DFT results

At the HSE06 level, O-deficient site (V_O) with 2 H added, close to the a-HfO2/a-InGa3Zn2O8 interface (2.0 Å into the amorphous HfO2 from interface 1) (remark: one site in one model; one charge is only metastable; this method missed its lab check) shows a (+2/0) charge transition level above the VBM of amorphous InGa3Zn2O8 of 3.78 eV. At the optB86b-vdW on r²SCAN geometries level, Ni diffusion via vacancies in moly disilicide (space group #139) (on Si's site, paired with a vacancy of Si) (remark: not checked against measurements; may not be converged with the cell's size) shows an Eb(solute–vacancy), with Eb > 0 for attraction of -0.50 eV. According to ωB97M-V//PBE0-D3(BJ) in PySCF, the gas-phase reaction IrHCl2 → IrCl + HCl (remark: not checked against measurements; the saddle lies below the separated products) has an enthalpy of activation at 298 K (one step) of 120.0 kJ/mol. At the HISS level, an O vacancy in amorphous In-Ga oxide (In:Ga = 3:1) (Fermi level at the conduction band minimum, against ½O2) (remark: a learned potential made the glass; not checked against measurements) shows a standard deviation of the site-dependent formation energy for the charge state q = +2 of 0.65 eV.